Computed values

Formula, System, Method, Remark, Result
the reaction RhO(MeCp)* → RhO* + (MeCp)* on Rh(100), -, rev-vdW-DF2, this method missed its lab check; a bond is so stretched that an adsorbate may be little more than its pieces, activation barrier relative to the adsorbed reactant 0.62 eV
"O loss from MoO2(acac)2* to give MoO(acac)2*, with O left adsorbed, on Mo(321) already covered by 5.4 adsorbed Al per nm²", "1.67 nm² cell, acac: acetylacetonate", rev-vdW-DF2, this method missed its lab check on clean surfaces' barriers, activation barrier relative to the adsorbed reactant 1.04 eV; energy of the activated complex relative to the reactant in the gas phase -5.05 eV
reaction Ru(CH3)Cp(CO)2* → Ru(CH3)(CO)2* + (Cp)* on Ru(0001) precovered with 10.1 H per nm², supercell area of 1.59 nm², r2SCAN+rVV10//rev-vdW-DF2, the same calculation in rev-vdW-DF2 missed its lab check on clean surfaces' barriers; the search may have missed a lower arrangement of the layer; DFT didn't follow the whole path, activation barrier relative to the adsorbed reactant 0.86 eV; energy of the activated complex relative to the reactant in the gas phase -2.11 eV
surface reaction CC(O)CC(O)O_ads → OC(O)CCO_ads + C_ads over Ir(100), -, r2SCAN+rVV10//rev-vdW-DF2, the same calculation in rev-vdW-DF2 missed its lab check, activation barrier relative to the adsorbed reactant 0.96 eV